Na2HPO4 (P21) / DFT (r2SCAN) / net magnetic moment μ 0.00 μB per atom
NaFeAs2O7 (C2, no. 5) / r2SCAN+U / net magnetic moment μ 0.00 μB per atom
TaIr7 (P4/mmm, no. 123) / DFT (r2SCAN) / net magnetic moment μ 0.00 μB per atom
SrHBr (P4/nmm) / r2SCAN+rVV10 / net magnetic moment μ 0.00 μB per atom
KVO3 (R-3, no. 148) / r2SCAN+U / net magnetic moment μ 0.00 μB per atom
PuMnH8 (Fm-3m, no. 225) / DFT (r2SCAN) / net magnetic moment μ 0.47 μB per atom
ordered In0.5Al0.5F2 (P3221, no. 154) / DFT (PBE) / net magnetic moment μ 0.00 μB per atom
LiGaH4 (Imma) / DFT (r2SCAN) / net magnetic moment μ 0.00 μB per atom
VMnNi2As2 (P-4m2, no. 115) / DFT (r2SCAN) / net magnetic moment μ 1.00 μB per atom
MnIrF6 (R-3) / DFT (r2SCAN) / net magnetic moment μ 0.50 μB per atom
Tl2PbCdTe4 (I222, no. 23) / r2SCAN+rVV10 / net magnetic moment μ 0.00 μB per atom
NaAlSi2O6 (P2, no. 3) / DFT (r2SCAN) / net magnetic moment μ 0.00 μB per atom
CuCrZr2Se4 (P-3m1, no. 164) / r2SCAN+rVV10 / net magnetic moment μ 0.00 μB per atom
ReBeB (Pnma, no. 62) / DFT (r2SCAN) / net magnetic moment μ 0.00 μB per atom
CrMoF6 (Fm-3m, no. 225) / r2SCAN+U / net magnetic moment μ 0.00 μB per atom
K2CoS3 (C2/m, no. 12) / DFT (r2SCAN) / net magnetic moment μ 0.00 μB per atom
(S2Cl2)(POCl3) (P1) / r2SCAN+D4 / net magnetic moment μ 0.00 μB per atom
Sr2FeO3Br (P4/nmm, no. 129) / r2SCAN+rVV10 / net magnetic moment μ 0.00 μB per atom
ScTiZn2 (Fm-3m, no. 225) / DFT (PBE) / net magnetic moment μ 0.00 μB per atom
FeF4 (P-1, no. 2) / DFT (PBE) / net magnetic moment μ 0.27 μB per atom
K2V(CN2)2N (Cmm2, no. 35) / DFT (r2SCAN) / net magnetic moment μ 0.00 μB per atom
ZnB2C2 (Pnnm) / DFT (r2SCAN) / net magnetic moment μ 0.00 μB per atom
Gd(OH)2Br (P21/m, no. 11) / r2SCAN+rVV10 / net magnetic moment μ 0.00 μB per atom
Mn2TeI2 (Cc, no. 9) / DFT (r2SCAN) / net magnetic moment μ 0.00 μB per atom